Simulation summary

aqueous-phase [Zr(NO3)(OH)3(H2O)2] (distorted octahedral, singlet, ligand bound by 1 O; ligand, in any protonation state: nitrate) was studied in B3LYP-D4/C-PCM with no outer waters, where its bond length from Zr to the ligand's O equals 2.297 Å, its shortest bond length from Zr to hydroxide equals 1.977 Å, its longest bond length from Zr to hydroxide equals 1.989 Å, its shortest bond length from Zr to water equals 2.313 Å and its longest bond length from Zr to water equals 2.325 Å. Within B3LYP-D4/C-PCM with no outer waters, [Zr(O2)(H2O)6]²⁺ in aqueous solution (distorted dodecahedral, singlet, ligand bound by 2 O; ligand, in any protonation state: peroxide) is found to have a bond length from Zr to the ligand's O of 2.008 Å, a shortest bond length from Zr to water of 2.253 Å and a longest bond length from Zr to water of 2.313 Å.